First-principles data

r2SCAN run on CrB-type SrGe (space group Cmcm) finished: high-energy cut-off of the phonon spectrum = 25 meV
r2SCAN run on Y₂Pt₂In (space group P4/mbm) finished: high-energy cut-off of the phonon spectrum = 24 meV
PBEsol on HSE06 bands run on In3AlAs4 (space group P-43m), electrons finished: high-energy cut-off of the phonon spectrum = 42 meV
PBEsol on HSE06 bands run on alpha-gallium sesquioxide, electrons as charge carriers finished: high-energy cut-off of the phonon spectrum = 88 meV
PBEsol on HSE06 bands + SOC run on rock-salt CaO (space group Fm-3m), holes finished: high-energy cut-off of the phonon spectrum = 71 meV
r2SCAN run on SmPdIn (space group P-62m) finished: high-energy cut-off of the phonon spectrum = 22 meV
r2SCAN run on LiYCu₂P₂ (space group P-3m1) finished: high-energy cut-off of the phonon spectrum = 49 meV
r2SCAN run on Sc₃PtAl₃Ge₂ (space group P-62m) finished: high-energy cut-off of the phonon spectrum = 47 meV
r2SCAN run on Sc4Se3S (space group Cmmm) finished: high-energy cut-off of the phonon spectrum = 45 meV
r2SCAN run on 4H-Au (space group P63/mmc) finished: high-energy cut-off of the phonon spectrum = 18 meV
r2SCAN run on TiAs₂ (titanium diarsenide) (space group Pnnm) finished: high-energy cut-off of the phonon spectrum = 38 meV
r2SCAN run on Ca3Pd (space group Pnma) finished: high-energy cut-off of the phonon spectrum = 26 meV
r2SCAN run on Y₃Ag₄Ge₄ (space group Immm) finished: high-energy cut-off of the phonon spectrum = 28 meV
r2SCAN run on Hf₄BN₃ (space group Pm-3m) finished: high-energy cut-off of the phonon spectrum = 86 meV
PBEsol + SOC run on BaPt (space group P6₃/mmc) finished: high-energy cut-off of the phonon spectrum = 19 meV
r2SCAN run on ZrTiAs (space group I4/mmm) finished: high-energy cut-off of the phonon spectrum = 44 meV
r2SCAN run on Nb₃Se₄ (space group P6₃/m) finished: high-energy cut-off of the phonon spectrum = 36 meV
r2SCAN run on Zr3O (space group R32) finished: high-energy cut-off of the phonon spectrum = 54 meV
r2SCAN run on D019 Ti₃In (space group P6₃/mmc) finished: high-energy cut-off of the phonon spectrum = 34 meV
r2SCAN run on Zr₆CoAs₂ (space group P-62m) finished: high-energy cut-off of the phonon spectrum = 30 meV
PBEsol run on Mg2Ru5B4 (space group Pbam) finished: high-energy cut-off of the phonon spectrum = 89 meV
r2SCAN run on Hf6GaBi2 (space group P-62m) finished: high-energy cut-off of the phonon spectrum = 36 meV
PBEsol on HSE06 bands + SOC run on 2H-tungsten(IV) telluride (space group P6₃/mmc), holes in the valence band finished: high-energy cut-off of the phonon spectrum = 30 meV
PBEsol + SOC run on Zr₂Sb (space group I4/mmm) finished: high-energy cut-off of the phonon spectrum = 32 meV
r2SCAN run on ZrSi₂ (zirconium disilicide) (space group Pnma) finished: high-energy cut-off of the phonon spectrum = 50 meV
r2SCAN run on LaNi₂GeAs (space group P4/nmm) finished: high-energy cut-off of the phonon spectrum = 31 meV
PBEsol on HSE06 bands run on sapphire (aluminum(III) oxide), electrons as charge carriers finished: high-energy cut-off of the phonon spectrum = 113 meV
r2SCAN run on Sr₃Pd₇B₂ (space group R-3m) finished: high-energy cut-off of the phonon spectrum = 65 meV
PBEsol + SOC run on Rh3Zn2Sn (space group P-3m1) finished: high-energy cut-off of the phonon spectrum = 30 meV
r2SCAN run on TiP-type zirconium monoarsenide finished: high-energy cut-off of the phonon spectrum = 33 meV
r2SCAN run on BaIr₂P₂ (space group I4/mmm) finished: high-energy cut-off of the phonon spectrum = 54 meV
r2SCAN run on YNiGa2 (space group Cmcm) finished: high-energy cut-off of the phonon spectrum = 31 meV